DFT results

compound  space group  system  method  remark  result
(2×1)-reconstructed Si$_{0.5}$Ge$_{0.5}$(100) with each dimer atom capped by a single H  -  Cl atom (in ClH2Si; bonded to Si) of the adsorbed product of the step Si-H* + SiH2Cl2 → Si-SiH2Cl* + HCl, coverage 0.82 per nm²  HSE06 ΔSCF on r²SCAN+rVV10 geometries  not checked against measurements; one random arrangement of the alloy; the product may have lower forms  core-level Cl 2p3/2 binding-energy shift (relative to Cl bonded to Si in gaseous SiH2Cl2) -2.21 eV
amorphous In-Ga-Zn-O (In:Ga:Zn = 5:1:6)  -  O atom (neighbours Zn at 1.91 Å (which has 4 O), Zn at 1.91 Å (4 O), In at 2.04 Å (5 O)), defect-free, quenched sample 3, 1 eV broadening, energy scale calibrated to ZnO's measured peak  LAK with a full core hole on r²SCAN geometries  not checked against measurements; a learned potential made the glass  peak cross-section of the O K-edge absorption (1st of 2 peaks) 1.06 Mb; peak cross-section of the O K-edge absorption (2nd of 2 peaks) 0.43 Mb
zinc-blende AlP  F-43m  Ge on P's site  r²SCAN with HSE06 band edges  such peaks were too low in GaN; this method missed its lab check on levels  emission peak if radiative (electron capture at charge 0) 0.99 eV
the reaction SiHI* → SiH* + I* on Si-terminated NbSi2(10-12)  -  -  optB88-vdW//rev-vdW-DF2  the same calculation in rev-vdW-DF2 missed its lab check; the saddle is mainly another motion than the bond's breaking  activation barrier from the adsorbed reactant 0.43 eV
fluorine interstitial (F_i) in a-In-Ga-Zn-O with In:Ga:Zn = 10:1:1  -  charge -1, as a fluoride ion, with F bonded to In at 2.14 Å, In at 2.52 Å, In at 2.54 Å  r²SCAN  a learned potential made the glass  highest harmonic wavenumber of the defect's atoms, with the host held 339 cm-1; Bader charge of that F -0.80 e
single tungsten atom substituted into the rhodium lattice 1.2 Å beneath the (110) face  -  -  r²SCAN+rVV10 on rescaled rev-vdW-DF2 geometries  the same calculation in rev-vdW-DF2 missed its lab check on pure metals  substitution energy (W taken from solid W, Rh returned to solid Rh) -1.32 eV; segregation energy (from the like site 5.2 Å deep, negative if this site is favored) -0.23 eV
amorphous InGaZnO4  -  In atom (bonded to 6 O; 3.71 Å from the defect) at an O vacancy holding one H (charge +1; as H on metal; the missing O was bonded to 3 In and 1 Ga; nearest metals Ga at 1.9 Å, In at 2.2 Å, In at 2.4 Å, In at 2.6 Å and Ga at 3.6 Å)  LAK on r²SCAN geometries  such values missed their lab check, which had only other elements; a learned potential made the glass  quadrupole coupling C_Q of ¹¹⁵In 164 MHz
clean W(110)  -  reaction [C2H3O2]* + HfCp(NMe2)3 → NMe2* + [C2H3O2]Hf(C5H5)(NMe2)2* (HfCp(NMe2)3 = (cyclopentadienyl)tris(dimethylamido)hafnium) at a full inhibitor layer of acetic acid (bound by AcOH → C2H3O2* + ½ H2; 7.4 per nm²), less one molecule per cell,, 1.48 nm² cell  rev-vdW-DF2//r²SCAN+rVV10  not checked against measurements; from a constrained structure, not a true saddle  transition-state energy (relative to the separated reactants) 6.28 eV; activation barrier (from the adsorbed state) 6.70 eV
freestanding (001)-oriented HfO$_2$ thin film 6 cation layers thick, cut from the ferroelectric orthorhombic Pca2_1 phase  -  polar axis c, 1×2 cell, with 2 × (OH⁻ added on the positive face and H⁺ added on the negative face), doped with 1 Ti for Hf per 52 Å² cell, dopants in the outermost cation layer at the polarization's negative face  r²SCAN+rVV10  not checked against measurements; sensitive to the arrangement of H  change on doping in the vacuum-level step (polarization's positive face minus polarization's negative face) -0.02 eV
gaseous OBr2⁻  -  doublet, anion of: oxygen dibromide  ωB97X-D3(BJ)  -  zero-point energy 0.063 eV
the gas-phase ion-pair formation e⁻ + Rh(C2H4)(CO) → Rh(CO)⁻ + C2H4⁺ + e⁻  -  -  CCSD(T)//ωB97X-D3(BJ)  not checked against measurements  thermochemical threshold energy at 0 K 10.36 eV
gas-phase reaction e + MoS → S⁺ + Mo + 2e  -  -  r²SCAN-D4//ωB97X-D3(BJ)  not checked against measurements  thermochemical threshold energy at 0 K 14.20 eV
H solute atom at the [001] symmetric tilt Σ5 (310) grain boundary in face-centred cubic Ir  -  one solute atom per 0.94 nm²  r²SCAN  not checked against measurements  free-surface segregation energy from an interstitial site in bulk Ir (negative if bound) (solute at its most stable site on either fracture surface) -1.87 eV
the reaction Ni(CH3CH(CH3)NCHCNCH(CH3)CH3)(iPr-dad)* → Ni(iPr-dad)* + CH3CH(CH3)NCHCNCH(CH3)CH3* on Si-terminated NiSi2(111)  -  iPr-dad: 1,4-diisopropyl-1,4-diazabutadiene  harmonic transition-state theory on r²SCAN+rVV10//rev-vdW-DF2  the same calculation in rev-vdW-DF2 missed its lab check on barriers  log10 of the forward rate constant in s⁻¹ (200 °C) 0.7; log10 of the forward rate constant in s⁻¹ (300 °C) 2.8; log10 of the forward rate constant in s⁻¹ (400 °C) 4.3; log10 of the backward rate constant in s⁻¹ (300 °C, per site at unit coverages) -3.1
loss of one O atom from adsorbed HCOO to the Co(0001) surface, leaving HCO* and O*  -  -  rev-vdW-DF2  not checked against measurements  reaction energy (each species adsorbed separately) 0.15 eV
zinc-blende indium(III) antimonide  F$\bar{4}$3m  substitutional Ni impurity at the In site (NiIn)  HSE  this charge state isn't settled  distance from the Ni atom to its nearest neighbour, Sb (charge -1) 2.60 Å; displacement of the Ni atom from the lattice site (charge -1) 0.07 Å